Ni4In2N (I4/mmm)
functional: r2SCAN
principal EFG component V_zz at the In site: -1.80 ×10²¹ V/m²
electric field gradient asymmetry η at the indium nucleus: 0.00
size of the In NMR quadrupolar coupling C_Q: 33.6 MHz
highest ν_NQR(In): 5.59 MHz
principal EFG component V_zz at the N site: 1.03 ×10²¹ V/m²
electric field gradient asymmetry η at the nitrogen nucleus: 0.00

Mg2Pd13 intermetallic (P-1)
functional: r2SCAN
formation energy per atom: -0.25 eV/atom

KPuSnTe3 (P21/m)
functional: r²SCAN+rVV10
mean Bader basin volume V_Bader of K: 23.0 Å³
mean Bader basin volume V_Bader of Pu: 23.2 Å³
mean Bader basin volume V_Bader of Sn: 27.7 Å³
mean Bader basin volume V_Bader of Te: 48.4 Å³

Rb3Tl2Br5 (rubidium thallium bromide) (C2/m)
functional: r²SCAN+SOC
valence-band spin splitting: 0.00 meV
valence-band linear Rashba/Dresselhaus spin-splitting coefficient: 0.00 eV Å
conduction band spin-splitting energy: 0.00 meV
spin-splitting strength α in the conduction band: 0.00 eV Å

CaRhZn11 (C2/m)
functional: r2SCAN
Drude plasma frequency: 4.99 eV
RMS Fermi velocity: 6.17 ×10⁵ m/s
ρ·λ: 13.4 ×10⁻¹⁶ Ω m²
lowest plasma frequency ω_p: 4.21 eV
maximum Drude plasma frequency: 5.65 eV
ρ_0λ along the best axis: 11.2 ×10⁻¹⁶ Ω m²

Bi3O2F5 (Pnma)
functional: HSE06
theoretical smallest valence-to-conduction band separation at the same k-point: 4.72 eV
theoretical SOC-corrected band gap: 4.21 eV
theoretical smallest direct gap including spin–orbit coupling (SOC): 4.29 eV

KVO2(SeO4)·H2O (P2_1/c)
functional: r2SCAN
volume per atom: 12.4 Å³ per atom

LaPN2 (C2/c)
functional: r2SCAN
occupation n_2p per N atom: 4.0
N 2p-band center vs. VBM (occupied states): -2.88 eV

NH4HCO2 (Pc)
functional: r²SCAN+SOC
SOC-corrected r2SCAN band gap: 5.09 eV

HfAu4Al2 (R-3m)
functional: r2SCAN
unscreened Drude plasma frequency ħω_p: 5.49 eV
minimum unscreened ħω_p over polarizations: 4.93 eV
lowest volume plasmon energy E_p: 12.44 eV
plasmonic FOM (−Re ε/Im ε) at 633 nm: 0.73
percentage of solar radiation absorbed by an opaque slab: 32 %
fraction of daylight transmitted by a 10-nm-thick film: 34 %

Rb2KNpF8 (rubidium potassium neptunium fluoride) (I-4m2)
functional: r2SCAN
hull distance: 3 meV per atom
cohesive energy: 4.54 eV/atom
density: 4.50 g/cm3
formation energy per atom including spin-orbit coupling: -3.407 eV/atom

FeRh5Al4 intermetallic (P4/mmm)
functional: r2SCAN
interband imaginary permittivity ε″ at 3 eV: 16
interband imaginary permittivity ε″ at 5 eV: 5.3

BaSr3Mg2 intermetallic (P4mm)
functional: r2SCAN
mean Bader basin volume V_Bader of Ba: 43.0 Å³
mean Bader basin volume V_Bader of Sr: 35.3 Å³
mean Bader basin volume V_Bader of Mg: 60.9 Å³

CaSbF5 (Cc)
functional: r2SCAN
hole effective mass along the c axis: 2.0 mₑ

TaVMn2Ir2Al2 (P-4m2)
functional: r2SCAN
occupation n_5d per Ir atom: 8.0
Ir 5d-band center vs. E_F (occupied states): -4.10 eV
occupation n_3p per Al atom: 2.5
Al 3p-band center vs. E_F (occupied states): -4.05 eV

Eu2ClF3 (P-4m2)
functional: r2SCAN
nearest-neighbour Eu–F distance: 2.55 Å
nearest-neighbour Eu–Cl distance: 2.77 Å

Pd8Pt2Sb (palladium platinum antimonide) (C2/m)
functional: r2SCAN
interband imaginary permittivity ε″ at 3 eV: 11
interband imaginary permittivity ε″ at 5 eV: 5.0

PH4I (P4/nmm)
functional: r²SCAN+rVV10
formation energy per atom: -0.14 eV/atom
lab value: formation enthalpy = -16.7 kcal/mol (298 K)

spinel mercury chromium sulfide
functional: r2SCAN
Bader partial charge averaged over Hg sites: 0.61 e
Bader partial charge averaged over Cr sites: 1.42 e
Bader partial charge averaged over S sites: -0.87 e

HoCrO4F (C2/m)
functional: r2SCAN
volume per atom: 14.7 Å³ per atom

KNb2PS10 (Pca2_1)
functional: r²SCAN+rVV10 shifted to the HSE06 gap
long-wavelength index of refraction: 2.45
high-frequency dielectric constant: 6.01
n at 589 nm: 2.62
optical birefringence (λ → ∞): 0.242
birefringence at 589 nm: 0.365
absorption threshold for vertical transitions at α = 1 μm⁻¹: 2.45 eV

BaLa3Ru intermetallic (C2/m)
functional: r2SCAN
interband imaginary permittivity ε″ at 3 eV: 11
interband imaginary permittivity ε″ at 5 eV: 3.7

CsRbNa2Cl4 (cesium rubidium sodium chloride) (P2/m)
functional: r²SCAN+rVV10
electron effective mass m*: 0.44 mₑ

V2WRu9 intermetallic (R3m)
functional: r2SCAN
occupation n_3d per V atom: 3.8
V 3d-band center vs. E_F (occupied states): -1.97 eV
occupation n_5d per W atom: 4.8
W 5d-band center vs. E_F (occupied states): -3.19 eV
occupation n_4d per Ru atom: 7.2
Ru 4d-band center vs. E_F (occupied states): -2.91 eV